Calculated properties

gas-phase dissociative ionization e⁻ + BuPO3H2 → CH2CH2P(O)(OH)2 + C2H5⁺ + 2 e⁻, parent molecule: butylphosphonic acid
functional: ωB97M-V//ωB97X-D3(BJ)
remark: not checked against measurements
thermochemical threshold Eth(0 K): 11.74 eV

e + SiH2Br → H + SiHBr+ + 2e (dissociative ionization, gas phase)
functional: B2GP-PLYP-D3(BJ)//ωB97X-D3(BJ)
remark: not checked against measurements
thermochemical threshold Eth(0 K): 11.38 eV

the gas-phase dissociative ionization e⁻ + SnH2(OH2) → SnH2 + H2O⁺ + 2 e⁻
functional: PBE0-D3(BJ)//ωB97X-D3(BJ)
remark: not checked against measurements
thermochemical threshold Eth(0 K): 12.89 eV

electron-impact dissociative attachment of SiF2Cl gas forming SiFCl and F⁻
functional: ωB97M-V//ωB97X-D3(BJ)
remark: not checked against measurements
thermochemical threshold Eth(0 K): 1.06 eV

gas-phase dissociative ionization e⁻ + Zr(OiPr)4 → Zr(OiPr)3⁺ + OiPr + 2 e⁻
functional: B2GP-PLYP-D3(BJ)//ωB97X-D3(BJ)
remark: not checked against measurements
thermochemical threshold Eth(0 K): 10.60 eV

gas-phase ion-pair formation e⁻ + EtCHO → CH2CHO⁻ + CH3⁺ + e⁻, parent molecule: propanal
functional: r²SCAN-D4//ωB97X-D3(BJ)
remark: not checked against measurements
thermochemical threshold Eth(0 K): 11.62 eV

gas-phase ion-pair formation e⁻ + GaEt2Cl → GaEt2⁺ + Cl⁻ + e⁻
functional: ωB97M-V//ωB97X-D3(BJ)
remark: not checked against measurements
thermochemical threshold Eth(0 K): 6.90 eV

gas-phase CO⁺ production via e⁻ + CH3CO → CO⁺ + CH3 + 2e⁻, parent molecule: acetyl radical
functional: B2GP-PLYP-D3(BJ)//ωB97X-D3(BJ)
remark: not checked against measurements
thermochemical threshold Eth(0 K): 14.49 eV

gas-phase dissociative electron attachment e⁻ + AcOMe → CH3CO + OCH3⁻, parent molecule: methyl acetate
functional: CCSD(T)//ωB97X-D3(BJ)
remark: not checked against measurements
thermochemical threshold Eth(0 K): 2.73 eV

gas-phase dissociative electron attachment e⁻ + Ga(MeCp)Me2 → Ga(MeCp)Me + CH3⁻
functional: PBE0-D3(BJ)//ωB97X-D3(BJ)
remark: not checked against measurements
thermochemical threshold Eth(0 K): 3.13 eV

e + AsO2Cl → Cl + AsO2+ + 2e (dissociative ionization, gas phase)
functional: PBE0-D3(BJ)//ωB97X-D3(BJ)
remark: not checked against measurements
thermochemical threshold Eth(0 K): 13.32 eV

gas-phase ion-pair formation e⁻ + Ni(allyl)2 → Ni(allyl)⁺ + allyl⁻ + e⁻
functional: B2GP-PLYP-D3(BJ)//ωB97X-D3(BJ)
remark: not checked against measurements
thermochemical threshold Eth(0 K): 9.74 eV

gas-phase dissociative ionization e⁻ + SiH3(OiPr) → SiH2(OiPr)⁺ + H + 2 e⁻
functional: r²SCAN-D4//ωB97X-D3(BJ)
remark: not checked against measurements
thermochemical threshold Eth(0 K): 10.63 eV

gas-phase dissociative electron attachment e⁻ + P(vinyl)3 → P(vinyl)2⁻ + C2H3
functional: PBE0-D3(BJ)//ωB97X-D3(BJ)
remark: not checked against measurements
thermochemical threshold Eth(0 K): 1.70 eV

gas-phase dissociative ionization e⁻ + NiCl2(py) → NiCl(py) + Cl⁺ + 2 e⁻, py: pyridine
functional: r²SCAN-D4//ωB97X-D3(BJ)
remark: not checked against measurements
thermochemical threshold Eth(0 K): 16.57 eV

gas-phase dissociative electron attachment e⁻ + CuCl(NCMe) → Cu(NCMe)⁻ (as loosely held pieces) + Cl, NCMe: acetonitrile
functional: PBE0-D3(BJ)//ωB97X-D3(BJ)
remark: not checked against measurements
thermochemical threshold Eth(0 K): 3.87 eV

the gas-phase ion-pair formation e⁻ + AlF3(NCMe) → AlF2(NCMe)⁺ + F⁻ + e⁻, NCMe: acetonitrile
functional: CCSD(T)//ωB97X-D3(BJ)
remark: not checked against measurements
thermochemical threshold Eth(0 K): 9.70 eV

gas-phase dissociative electron attachment e⁻ + Te(OH)(OEt) → Te(OEt) + OH⁻
functional: B2GP-PLYP-D3(BJ)//ωB97X-D3(BJ)
remark: not checked against measurements
thermochemical threshold Eth(0 K): 1.08 eV

gas-phase dissociative electron attachment e⁻ + AlMe2(OMe) → AlMe2⁻ + OCH3
functional: CCSD(T)//ωB97X-D3(BJ)
remark: not checked against measurements
thermochemical threshold Eth(0 K): 4.11 eV

gas-phase ion-pair formation e⁻ + ZnMeI → ZnMe⁺ + I⁻ + e⁻
functional: PBE0-D3(BJ)//ωB97X-D3(BJ)
remark: not checked against measurements
thermochemical threshold Eth(0 K): 7.80 eV

gas-phase dissociative electron attachment e⁻ + GaMe2(NEt2) → GaMe2 + NEt2⁻
functional: ωB97M-V//ωB97X-D3(BJ)
remark: not checked against measurements
thermochemical threshold Eth(0 K): 2.70 eV

the gas-phase dissociative ionization e⁻ + MgCl(SMe) → MgCl⁺ + SMe + 2 e⁻
functional: PBE0-D3(BJ)//ωB97X-D3(BJ)
remark: not checked against measurements
thermochemical threshold Eth(0 K): 10.86 eV

the gas-phase ion-pair formation e⁻ + isoprene → CH3CCH2⁺ + C2H3⁻ + e⁻, parent molecule: 2-methyl-1,3-butadiene
functional: CCSD(T)//ωB97X-D3(BJ)
remark: not checked against measurements
thermochemical threshold Eth(0 K): 11.70 eV

gas-phase dissociative electron attachment e⁻ + SnMe3(SiH3) → SnMe2(SiH3) + CH3⁻
functional: ωB97M-V//ωB97X-D3(BJ)
remark: not checked against measurements
thermochemical threshold Eth(0 K): 2.85 eV

gas-phase ion-pair formation e⁻ + TiCpH2 → TiCpH⁺ + H⁻ + e⁻
functional: PBE0-D3(BJ)//ωB97X-D3(BJ)
remark: not checked against measurements
thermochemical threshold Eth(0 K): 8.30 eV

the gas-phase ion-pair formation e⁻ + MoO2Cl2(NMe3) → MoO2Cl(NMe3)⁺ + Cl⁻ + e⁻
functional: r²SCAN-D4//ωB97X-D3(BJ)
remark: not checked against measurements
thermochemical threshold Eth(0 K): 6.77 eV

gas-phase dissociative ionization e⁻ + InBr3(OMe2) → InBr2(OMe2) + Br⁺ + 2 e⁻
functional: r²SCAN-D4//ωB97X-D3(BJ)
remark: not checked against measurements
thermochemical threshold Eth(0 K): 15.19 eV

polar dissociation of an isolated BBrI molecule to BBr⁺ and I⁻ by electron impact
functional: PBE0-D3(BJ)//ωB97X-D3(BJ)
remark: not checked against measurements
thermochemical threshold Eth(0 K): 8.81 eV

electron-impact dissociative attachment of CF3CH2CHF2 gas forming CHF2CHCF3 and H⁻, parent molecule: 1,1,1,3,3-pentafluoropropane
functional: r²SCAN-D4//ωB97X-D3(BJ)
remark: not checked against measurements
thermochemical threshold Eth(0 K): 3.52 eV

the gas-phase dissociative ionization e⁻ + SiH2(NsBu2) → SiH2 + NsBu2⁺ (rearranged) + 2 e⁻
functional: B2GP-PLYP-D3(BJ)//ωB97X-D3(BJ)
remark: not checked against measurements
thermochemical threshold Eth(0 K): 7.45 eV

gas-phase ion-pair formation e⁻ + ZnHPh → ZnH⁺ + Ph⁻ + e⁻
functional: r²SCAN-D4//ωB97X-D3(BJ)
remark: not checked against measurements
thermochemical threshold Eth(0 K): 10.51 eV

F⁺ fragment ion production via e⁻ + TaHF2 → TaHF + F⁺ + 2e⁻ in the gas phase
functional: PBE0-D3(BJ)//ωB97X-D3(BJ)
remark: not checked against measurements; a ground state's spin is unsure
thermochemical threshold Eth(0 K): 24.22 eV